Computed values

formula  case  theory  remark  C_Q(²H) [MHz]  asymmetry parameter η of the electric field gradient tensor
amorphous InGaZnO4 (cooled at 270 K/ps)  H atom (neighbours Ga at 1.72 Å (which has 4 O), In at 1.97 Å (4 O); nearest O at 2.45 and 2.48 Å) at interstitial H (charge -1; as H on metal; nearest metals Ga at 1.7 Å, In at 2.0 Å, In at 2.7 Å, Ga at 3.1 Å and Ga at 3.1 Å)  DFT-r2SCAN  such values missed their lab check, which had only other elements; a learned potential made the glass; usually not the lowest form at this charge  0.072  0.06